Computed values

NbMg30CuO32 (space group #123) by hybrid DFT (HSE06) → calculated band-gap energy (incl. SOC) 1.76 eV
Cu3PtNi2 (space group #166) by DFT (r2SCAN) → calculated band-gap energy (incl. SOC) 0.00 eV
MgRhTe (space group F-43m) by DFT (r2SCAN) → calculated band-gap energy (incl. SOC) 0.00 eV
Hf3Te4 (space group #176) by hybrid DFT (HSE06) → calculated band-gap energy (incl. SOC) 0.00 eV
Mg14FeSb (space group P-6m2) by DFT (r2SCAN) → calculated band-gap energy (incl. SOC) 0.00 eV
AuLaCaSi3 (space group #69) by DFT (r2SCAN) → calculated band-gap energy (incl. SOC) 0.00 eV
Pt7Ni5 (space group #65) by DFT (r2SCAN) → calculated band-gap energy (incl. SOC) 0.00 eV
Ni2AcLaSb2 (space group #164) by hybrid DFT (HSE06) → calculated band-gap energy (incl. SOC) 0.00 eV
Pt12MnY3 (space group #123) by DFT (r2SCAN) → calculated band-gap energy (incl. SOC) 0.00 eV
AgPtSr3 (space group #65) by DFT (r2SCAN) → calculated band-gap energy (incl. SOC) 0.00 eV
AlAu2Te3 (space group #9) by hybrid DFT (HSE06) → calculated band-gap energy (incl. SOC) 0.00 eV
Ag5PTe2Se4 (space group #38) by hybrid DFT (HSE06) → calculated band-gap energy (incl. SOC) 0.00 eV
PtIr3Sr2As4 (space group #115) by DFT (r2SCAN) → calculated band-gap energy (incl. SOC) 0.00 eV
IrCo2Nb2 (space group #127) by DFT (r2SCAN) → calculated band-gap energy (incl. SOC) 0.00 eV
Tl2AlCr2S6 (space group C2/m) by DFT (r2SCAN) → calculated band-gap energy (incl. SOC) 0.00 eV
Ir5RhTi6 (space group #12) by DFT (r2SCAN) → calculated band-gap energy (incl. SOC) 0.00 eV